First-principles data

1. low-cristobalite SiO2(101) with 4.9 single silanol groups per square nanometre, reaction O-SiCl3* + H → O-SiCl2* + HCl (ligand's removal by a hydrogen atom; following O-H* + SiCl4 → O-SiCl3* + HCl; the grafted Si is bonded to one O of the surface), lateral cell area of 1.63 nm²: r²SCAN+rVV10 (remark: not checked against measurements) transition-state energy relative to the adsorbed state 0.58 eV, transition-state energy relative to the separated reactants 0.49 eV, barrier for the back reaction of the adsorbed products 0.57 eV, maximum uphill energy along the full pathway through desorption, from any state to any later one 0.58 eV
2. a-In–Ga–Zn–O with cation ratio In:Ga:Zn = 10:1:1, O atom (bonded to 3 In and 1 Zn; 3.12 Å from the defect) at an O vacancy (charge 0; the missing O was bonded to 3 In; nearest metals In at 2.0 Å, In at 2.1 Å, In at 2.3 Å, In at 2.9 Å and Zn at 3.2 Å): r2SCAN (remark: not checked against measurements; a learned potential made the glass; it may ionize in a larger cell; with the core hole its sign may differ) O 1s binding energy shift in the initial-state approximation, relative to the O mean in the pristine film -0.02 eV, O 1s binding energy shift without final-state effects, relative to the same atom in the absence of the defect -0.03 eV
3. hydroxylated m-ZrO2(-111) slab carrying 4.5 bridging OH per nm², reaction O-H* + SiMe3(NMe2) → O-SiMe3* + HNMe2 (SiMe3(NMe2) = (dimethylamino)trimethylsilane), slab cell with a surface area of 1.33 nm²: ωB97M-V//r²SCAN+rVV10 (remark: r2SCAN+rVV10 missed its lab check on barriers) transition-state energy relative to the separated reactants -0.35 eV
4. gas-phase ion-pair formation e⁻ + AcOMe → CH3OCO⁺ + CH3⁻ + e⁻, parent molecule: methyl acetate: ωB97M-V//ωB97X-D3(BJ) (remark: not checked against measurements) thermodynamic energy threshold E_thr at 0 K 11.33 eV
5. clean ruthenium (0001) surface, reaction [C4H9S]* + Ru(tmm)(CO)3 → [C4H9S]Ru(tmm)(CO)2* + CO (Ru(tmm)(CO)3 = tricarbonyl(trimethylenemethane)ruthenium) at a full inhibitor layer of butanethiol (bound by BuSH → C4H9S* + ½ H2; 5.7 per nm²), 1.57 nm² periodic slab, gas held at 10 Pa: transition-state theory on optB88-vdW//r²SCAN+rVV10 (remark: not checked against measurements; from a constrained structure, not a true saddle; the final products' energy is unknown; with estimated vibrations) log10 of the site-normalized net reaction rate in s⁻¹ at 150 °C, with competing channels neglected -75.1, log10 of the site-normalized net reaction rate in s⁻¹ at 250 °C, with competing channels neglected -61.0, log10 of the site-normalized net reaction rate in s⁻¹ at 350 °C, with competing channels neglected -51.4
6. ZB AsGa, carbon–vacancy defect pair (C_As–Va_As), charge 0, atom: C with 4 Ga at 1.98 to 2.07 Å, part of the defect: r2SCAN ground-state Bader charge of C -1.25 e
7. tetragonal (P42/nmc) HfO2 with La on 6.25% of the cation sites, compensating vacancies on 1.56% of the O sites and uncompensated vacancies on 1.56% of the O sites, stress-free, one quasi-random Hf30La2O62 cell: PBEsol (remark: not checked against measurements; the tetragonal cell is distorted, and is tetragonal only on average) smallest pseudocubic lattice constant 5.105 angstrom, intermediate pseudocubic lattice parameter 5.108 angstrom, length of the longest pseudocubic cell edge 5.142 angstrom
8. a-InGaZnO4 (low density, 5.53 g/cc), Zn atom (neighbours O at 1.95, 1.96, 1.98 and 2.09 Å; nearest metal Zn at 2.89 Å; 2.54 Å from the defect) at interstitial H (charge +1; as a hydroxyl; nearest metals Zn at 2.5 Å, In at 2.6 Å, Zn at 2.6 Å, Ga at 2.7 Å and Zn at 2.9 Å): HSE06 on r²SCAN geometries (remark: such values missed their lab check; a learned potential made the glass; the structure isn't a minimum in HSE06; includes a lasting rearrangement of the glass) ⁶⁷Zn NMR quadrupolar coupling parameter C_Q 26.7 MHz, asymmetry parameter of the nuclear quadrupole interaction 0.81
9. Ir (Fm-3m), pair of off-center substitutional O atoms on Ir sites, 108-site supercell, 2.29 Å apart, on lattice sites 2.72 Å apart, sharing no host neighbours, one O beside 2 Ir, one O beside 3 Ir: RPBE on rescaled r²SCAN geometries (remark: the same calculation in r2SCAN missed its lab check on indium's pairs in Cu and Ag; may include binding to the vacancy beside O; the interaction reaches far, so further shells and periodic images may matter) Eb (positive if bound) 0.756 eV
10. bulk SnF4 (I4/mmm), etch reaction SnF4(s) + 3 CH3SH(g) → SnF(SCH3)3(g) + 3 HF(g): rev-vdW-DF2//r²SCAN+rVV10 (remark: only r2SCAN+rVV10 has a lab check's verdict) net reaction energy per atom removed 0.77 eV
11. aqueous [Bi(NH3)5(H2O)2]³⁺, distorted pentagonal bipyramidal, singlet: ωB97M-V/SMD//B3LYP-D4 with no outer waters lowest Wiberg bond order from Bi to ammonia 0.33, highest Wiberg bond order from Bi to ammonia 0.46, lowest Bi–O(H2O) WBI 0.09, maximum bismuth–water bond order (Wiberg) 0.11
12. O vacancy near the interface of Hf0.5Zr0.5O2/SiO2 on the Si(001) substrate, 1.7 Å into the amorphous Hf0.5Zr0.5O2 from interface 2, the first interface of SiO2 with Hf0.5Zr0.5O2, total charge +1, reaction: H in the O vacancy → the vacancy + H on a nearby anion: r2SCAN (remark: one path at one site in one model; only H's modes are counted; not checked against measurements) ZPE correction to the forward barrier (H) -0.073 eV, forward-barrier shift from zero-point motion with deuterium -0.052 eV, zero-point energy correction to the reverse barrier for hydrogen -0.138 eV, zero-point contribution to the barrier of the back reaction with deuterium -0.098 eV, ZPE correction to the reaction energy (H) 0.065 eV, zero-point energy correction to the reaction energy, with deuterium 0.046 eV